- B on the Si site at the (101) twin boundary in MnP-type NiSi, on the Si site under the strongest compression, 1 solute/1.01 nm²: r²SCAN (remark: not checked against measurements) bulk-to-segregation-site energy difference for the solute, substitutional in bulk NiSi as reference (negative = exothermic segregation) -0.17 eV